With r²SCAN+rVV10, we obtain for monolayer BiOCl/HfTe2 a work per unit area to rigidly separate the interface of 0.206 J m⁻², an out-of-plane spacing between the 2D layer and the electrode of 3.439 Å, a work function Φ of the contact of 4.852 eV and a vacuum-level shift ΔE_vac upon sheet adsorption of -0.013 eV.